DFT results

At the r2SCAN on HSE06 geometries level, an Ir substitutional on Hf in baddeleyite-type hafnium oxide (charge 0, spin 1/2, about C1 symmetry, nucleus: O with 1 Ir at 2.13 Å and 3 Hf at 2.17 to 2.32 Å, 2.13 Å from the atom with the most spin) shows a ¹⁷O quadrupole coupling constant of -4.09 MHz and a N↑ − N↓ in the atom's Voronoi cell of 0.021 electrons.